Calculated properties

| formula | symmetry | case | method | remark | result |
|---|---|---|---|---|---|
| Al5InN6 | Cm | +2.4% (100) biaxial strain | GGA-PBEsol | - | ΔE vs. the undeformed cell 13.25 meV per atom; direction-averaged in-plane stress σip (positive for tension) 7.835 GPa |
| ordered Mg0.5Zn0.5O | P3m1 | +1% (0001) biaxial strain | PET-MAD-S 1.6 (machine-learned potential) | - | ΔE vs. the undeformed cell 1.411 meV per atom; direction-averaged in-plane stress σip (positive for tension) 1.875 GPa |
| CeHf3Si4 | Pm | -0.5% uniaxial strain along [100] | r²SCAN | - | ΔE vs. the undeformed cell 0.348 meV per atom; axial stress under uniaxial loading (tensile positive) -1.118 GPa |
| As2CCa2Sc2 | P-6m2 | +3.6% [0001] uniaxial strain | PET-MAD-S 1.6 (machine-learned potential) | - | ΔE vs. the undeformed cell 9.963 meV per atom; axial stress under uniaxial loading (tensile positive) 3.582 GPa |
| O4SiTi | P2 | shear strain of +1.5% between the [100] and [001] directions | GGA-PBEsol | - | ΔE vs. the undeformed cell 0.217 meV per atom; shear component of the stress tensor 0.298 GPa |
| ordered NiSi0.25Ge0.75 | P21/m | +1.6% biaxial (010) strain at constant perpendicular cell length | PET-OMat-S (machine-learned potential) | - | ΔE vs. the undeformed cell 6.007 meV per atom; direction-averaged in-plane stress σip (positive for tension) 4.359 GPa |
| CuNi | Pmmn | +0.75% (001) biaxial strain | MEAM (force field) | - | ΔE vs. the undeformed cell 1.163 meV per atom; direction-averaged in-plane stress σip (positive for tension) 2.132 GPa |
| ordered Mg0.25Cd0.75O | P3m1 | -1% [0001] uniaxial strain | PET-OMAD-S (machine-learned potential) | - | ΔE vs. the undeformed cell 0.351 meV per atom; axial stress under uniaxial loading (tensile positive) -0.708 GPa |
| Ge2PbSi | P-4m2 | +1.2% [100] uniaxial strain | LDA | - | ΔE vs. the undeformed cell 1.068 meV per atom; axial stress under uniaxial loading (tensile positive) 1.158 GPa |
| Ba2ZrPbO6 | P4/mmm | +3% uniaxial strain along [001] | PET-OMAD-S+D3(BJ) (machine-learned potential) | - | ΔE vs. the undeformed cell 9.068 meV per atom; axial stress under uniaxial loading (tensile positive) 6.249 GPa |
| Sn7C | P-43m | -3% biaxial strain in the (001) plane | PET-OMat-S (machine-learned potential) | - | ΔE vs. the undeformed cell 8.191 meV per atom; direction-averaged in-plane stress σip (positive for tension) -1.362 GPa |
| CdZnSSe | Pmm2 | +2.25% biaxial strain in the (100) plane, other dimensions held | Stillinger-Weber (force field) | - | ΔE vs. the undeformed cell 11.75 meV per atom; direction-averaged in-plane stress σip (positive for tension) 3.395 GPa |
| Li2HfO3 | C2/m | +3% biaxial strain in the (001) plane, other dimensions held | GGA-PBE | - | ΔE vs. the undeformed cell 19.06 meV per atom; direction-averaged in-plane stress σip (positive for tension) 8.547 GPa |
| MoNb3Se8 | Pmm2 | +1.5% (010) biaxial strain | GGA-PBE | doubtful: it includes the strain energy of another functional's geometry | ΔE vs. the undeformed cell 1.053 meV per atom |
| tetradymite-type Sb2SeTe2 | R-3m | -1.5% [11-20] uniaxial strain | PBE+D3(BJ) | - | ΔE vs. the undeformed cell 1.283 meV per atom; axial stress under uniaxial loading (tensile positive) -0.920 GPa |
| WSe2 | - | sheet, +4% biaxial strain in its plane | rSCAN | - | ΔE vs. the undeformed cell 44.81 meV per atom; average in-plane stress σ2D (+ tensile, − compressive) 5.360 N/m |
| TiWO5 | Pmn21 | -1% biaxial strain in the (010) plane | GGA-PBEsol | - | ΔE vs. the undeformed cell 3.427 meV per atom; direction-averaged in-plane stress σip (positive for tension) -3.938 GPa |
| ordered Ta0.2Nb0.8N | Amm2 | +2.4% biaxial (010) strain at constant perpendicular cell length | MACE-MPA-0 (machine-learned potential) | - | ΔE vs. the undeformed cell 34.24 meV per atom; direction-averaged in-plane stress σip (positive for tension) 19.35 GPa |
| C2Si | P-3m1 | +0.5% (0001) biaxial strain | r²SCAN | - | ΔE vs. the undeformed cell 0.722 meV per atom; direction-averaged in-plane stress σip (positive for tension) 2.926 GPa |
| ordered Hf0.5Zr0.5O2 | Pban | +2% biaxial (100) strain at constant perpendicular cell length | GGA-PBE | - | ΔE vs. the undeformed cell 10.37 meV per atom; direction-averaged in-plane stress σip (positive for tension) 7.168 GPa |
| AgIn | P3m1 | +1.6% (0001) biaxial strain | MACE-MPA-0 (machine-learned potential) | - | ΔE vs. the undeformed cell 1.708 meV per atom; direction-averaged in-plane stress σip (positive for tension) 0.756 GPa |
| As3B4Sb | Cm | -2% (001) biaxial strain | AM05 | - | ΔE vs. the undeformed cell 11.39 meV per atom; direction-averaged in-plane stress σip (positive for tension) -6.421 GPa |
| Bi2SeTe2 | - | 2D slab, strained +0.8% along both in-plane axes | PET-MAD-S 1.6 (machine-learned potential) | - | ΔE vs. the undeformed cell 0.827 meV per atom; average in-plane stress σ2D (+ tensile, − compressive) 0.501 N/m |
| ordered Ta0.5Nb0.5VO5 | P4 | +0.8% [001] uniaxial strain | SevenNet-0 (machine-learned potential) | - | ΔE vs. the undeformed cell 0.231 meV per atom; axial stress under uniaxial loading (tensile positive) 0.652 GPa |
| ordered In0.4Al0.6P0.4As0.6 | Cm | under uniaxial strain of +2.4% in the [001] direction, other dimensions fixed | GGA-PBE | - | ΔE vs. the undeformed cell 5.408 meV per atom; axial stress under uniaxial loading (tensile positive) 2.915 GPa |
| Co3Ge2RuSi2 | Cm | -2% (001) biaxial strain | MACE-MPA-0 (machine-learned potential) | - | ΔE vs. the undeformed cell 7.615 meV per atom; direction-averaged in-plane stress σip (positive for tension) -4.236 GPa |
| YSc4N5 | Immm | +1.5% shear strain between [100] and [010] | GGA-PBEsol | - | ΔE vs. the undeformed cell 1.283 meV per atom; shear component of the stress tensor 2.311 GPa |
| InGaAlP3 | P3m1 | -1% biaxial strain in the (0001) plane | GGA-PBEsol | - | ΔE vs. the undeformed cell 2.311 meV per atom; direction-averaged in-plane stress σip (positive for tension) -1.712 GPa |
| MnNaO2 | P-1 | -3% biaxial (001) strain at constant perpendicular cell length | MACE-MPA-0+D3(BJ) (machine-learned potential) | - | ΔE vs. the undeformed cell 22.41 meV per atom; direction-averaged in-plane stress σip (positive for tension) -11.62 GPa |
| spinel CuRh2Se4 | - | -0.5% (110) biaxial strain | GGA-PBEsol | - | ΔE vs. the undeformed cell 0.303 meV per atom; direction-averaged in-plane stress σip (positive for tension) -0.515 GPa |
| CrMo2N4V | P-3m1 | -3.6% biaxial (0001) strain at constant perpendicular cell length | SevenNet-0 (machine-learned potential) | - | ΔE vs. the undeformed cell 72.37 meV per atom; direction-averaged in-plane stress σip (positive for tension) -37.07 GPa |
| ordered Sn0.5Ge0.5Si2N4 | Pm | +2.4% (001) biaxial strain | PET-OMAD-S (machine-learned potential) | - | ΔE vs. the undeformed cell 12.60 meV per atom; direction-averaged in-plane stress σip (positive for tension) 7.124 GPa |